First-principles data

zinc blende silicon carbide, point defect Nb_Si, net charge +1 per defect, number density 1 x 10^20/cm^3, scattering by free charge carriers excluded by HSE06 (partly with r²SCAN force constants) + T-matrix and Boltzmann transport (remark: the same calculation in r2SCAN missed its lab check on dopants that give free carriers; the defect's scattering is probably a little low; may not be converged in the phonon mesh; from a small supercell, whose images affect the defect strongly) → κ_lat at room temperature with the defect modeled as a pure force-constant perturbation 326 W/mK